Computed values

Compound & Symmetry & Method & Remark & Result \\
\hline
KLiSi2O5 & #4 & r2SCAN & - & computed least direct gap 5.62 eV \\
AcOBr & #129 & r2SCAN & - & computed least direct gap 4.73 eV; computed band gap with spin-orbit coupling 4.56 eV \\
monoclinic Na3VF6 & - & r2SCAN+U & - & computed least direct gap 1.90 eV \\
Pr2SnS5 & #55 & r2SCAN & 4f levels left out & computed least direct gap 0.27 eV; computed band gap with spin-orbit coupling 0.15 eV; computed least direct gap with spin-orbit coupling 0.26 eV \\
TlFe3(SO4)2(OH)6 & #166 & r2SCAN+U & - & computed least direct gap 2.01 eV; computed band gap with spin-orbit coupling 1.98 eV \\
Sc2(CN2)3 & R-3c & r2SCAN & - & computed least direct gap 3.73 eV \\
ZnGaAlSe4 & #82 & r2SCAN & - & computed least direct gap 2.55 eV \\
Cu2HfTe3 & #12 & r2SCAN & - & computed least direct gap 0.42 eV; computed band gap with spin-orbit coupling 0.11 eV \\